First-principles data

At the GGA-PBE level, ordered NiGe$_{0.5}$Si$_{0.5}$ (Pmm2) shows a wavenumber of the lowest-lying optical phonon at the Brillouin zone centre (negative if imaginary) of 136.9 cm⁻¹.
At the DFT-LDA level, PbCdSSe (R3m) shows a wavenumber of the lowest-lying optical phonon at the Brillouin zone centre (negative if imaginary) of 64.24 cm⁻¹.
At the PET-OMat-S (machine-learned potential) level, ordered In$_{0.8}$Ga$_{0.2}$P$_{0.4}$As$_{0.6}$ (R3m) shows a wavenumber of the lowest-lying optical phonon at the Brillouin zone centre (negative if imaginary) of 33.48 cm⁻¹.
At the GGA-PBEsol level, Ti$_3$Nb$_3$Bi$_2$ (R32) shows a wavenumber of the lowest-lying optical phonon at the Brillouin zone centre (negative if imaginary) of 69.45 cm⁻¹.